When the transition state in the aqueous cleavage of the Ge-H bond of GeH(GeH3)2-H (a cluster model of germanium) by F⁻ (1 further explicit water, etchant at 1 mol/L, direct path with no adduct; at this point: Ge-F forms, Ge-H breaks and H transfer) is calculated with B3LYP-D4/C-PCM, the germanium–hydrogen separation along the bond to the leaving group is 2.291 Å, the modulus of the imaginary frequency ωi is 328 cm⁻¹, the length of the forming Ge–F bond is 1.871 Å and the angle of the bond being formed to the leaving-group bond is 175 deg.